Computed values

YbNiPF [P4/nmm] / DFT (r2SCAN) / mean atomic volume 14 A^3/atom
KCrTe3 [Cmcm] / r²SCAN+rVV10 (remark: the magnetic order is undecided) / net magnetization 0.6 μ_B/atom
CaAu [Pm-3m], wavelength: 633, thickness: 10 / DFT (PBEsol) / minimum plasma energy over polarizations 6.93 eV / median-to-maximum ratio of the plasma frequencies along the three principal axes 1 / reflectance at 633 nm 43 % / −Re(ε)/Im(ε) at a wavelength of 633 nm 0.38 / lightness index L* 70 / redness (a*) 0.00
NaSbTe2 [R-3m] / hybrid DFT (HSE06) / mean atomic volume 31 A^3/atom
Pt3Cd [Cmmm] / DFT (r2SCAN) / ΔEf -0.2 eV/atom
B-niobia [C2/c] / DFT (r2SCAN) / net magnetization 0.0 μ_B/atom
YCoBN [P4/nmm] / anisotropic Eliashberg theory in PBEsol / superconducting critical temperature Tc (anisotropic Migdal–Eliashberg) 0.0 K
K3Sb2I7Br2 [C2] / DFT (r2SCAN) / ρ_calc 3.85 g cm⁻³ / energy above the convex hull of competing phases 73 meV/atom / E_coh 2.33 eV/atom